Simulation summary

a 4-atom Rh cluster on TiN(111), with a full layer of O in the places of the next N, unreacted with the surface by RPBE (remark: the same calculation in r2SCAN+rVV10 missed its lab check; rests on an intact structure that is metastable against reacting with the surface; its magnetic state differs between methods; an idealized termination) => energy of the heaped or upright form less the flat-lying form -0.68 eV
Mo_2 on hydroxylated α-Al₂O₃(0001) (15.3 bridging OH nm⁻²), adsorbed without reacting with the surface by DFT-PBEsol (remark: the same calculation in r2SCAN+rVV10 missed its lab check; the flat form isn't level) => energy of the heaped or upright form less the flat-lying form -0.25 eV
adsorbed Ru cluster of size n = 4 on an isolated MoS₂ monolayer with a 1/16 fraction of S vacancies in its top S plane, adsorbed without reacting with the surface by rev-vdW-DF2 (remark: the same calculation in r2SCAN+rVV10 missed its lab check; rests on an intact structure that is metastable against reacting with the surface) => energy of the heaped or upright form less the flat-lying form -0.52 eV
Au_2 cluster adsorbed on the α-cristobalite SiO₂(101) surface at a coverage of 4.9 single silanols/nm², adsorbed without reacting with the surface by r2SCAN+rVV10 (remark: this method missed its lab check; may include a change of the surface itself; the flat form isn't level) => energy of the heaped or upright form less the flat-lying form -0.16 eV
4-atom Co cluster on bare Ta-terminated θ-TaN(0001), adsorbed without reacting with the surface by DFT-PBEsol (remark: the same calculation in r2SCAN+rVV10 missed its lab check; its magnetic state differs between methods) => energy of the heaped or upright form less the flat-lying form 1.85 eV
4-atom Pt cluster on the Mo(110) surface, adsorbed without reacting with the surface by RPBE (remark: the same calculation in r2SCAN+rVV10 missed its lab check) => energy of the heaped or upright form less the flat-lying form 1.95 eV
a 4-atom In cluster on bare GaN(10-10), unreacted with the surface by r2SCAN+rVV10 (remark: this method missed its lab check) => energy of the heaped or upright form less the flat-lying form 1.17 eV
Au_3 on graphene, adsorbed without reacting with the surface by rev-vdW-DF2 (remark: the same calculation in r2SCAN+rVV10 missed its lab check) => energy of the heaped or upright form less the flat-lying form -0.20 eV
a 3-atom Cu cluster on Si(111), with one H on each top Si atom, unreacted with the surface by rev-vdW-DF2 (remark: the same calculation in r2SCAN+rVV10 missed its lab check; rests on an intact structure that is metastable against reacting with the surface) => energy of the heaped or upright form less the flat-lying form 0.05 eV
Sn_4 cluster supported on a WSe₂ monolayer, adsorbed without reacting with the surface by DFT-PBEsol (remark: the same calculation in r2SCAN+rVV10 missed its lab check; the flat form isn't level) => energy of the heaped or upright form less the flat-lying form 0.74 eV
clean MgO(100) surface with an adsorbed W_5 cluster, adsorbed without reacting with the surface by DFT-PBEsol (remark: the same calculation in r2SCAN+rVV10 missed its lab check; the flat form isn't level) => energy of the heaped or upright form less the flat-lying form -2.30 eV
5-atom Rh cluster on the Cu(100) surface, adsorbed without reacting with the surface by r2SCAN+rVV10 (remark: this method missed its lab check; the program warned about an electronic state) => energy of the heaped or upright form less the flat-lying form 0.54 eV